Calculations on fluorite CeO$_{2}$(110) surface (CeO$_{2}$ termination above CeO$_{2}$) with DFT-r2SCAN yield an outward displacement of the outermost O atoms relative to the slab centre of -0.04 angstrom and an outward displacement of the outermost Ce atoms relative to the slab centre of -0.17 angstrom. Calculations on cubic Ni4 Sc1 Sn1(100) surface in F$\bar{4}$3m, #216 (a half-occupied layer of Sc termination above 2 Ni) with DFT-r2SCAN yield an outward displacement of the outermost Sc atoms relative to the slab centre of -0.36 angstrom. With DFT-r2SCAN, we obtain for the (100) surface of kyanite-type Al2GeO5 in P-1 (ending in O (out of AlO2) over AlO (out of AlO2) and O) an outward displacement of the outermost O atoms relative to the slab centre of -0.01 angstrom. With r2SCAN+rVV10, we obtain for the (10-1) surface of KAl2Br7 in P21/c (ending in half a plane of Br over Br, half a plane of Br and AlBr) an outward displacement of the outermost Br atoms relative to the slab centre of -0.05 angstrom.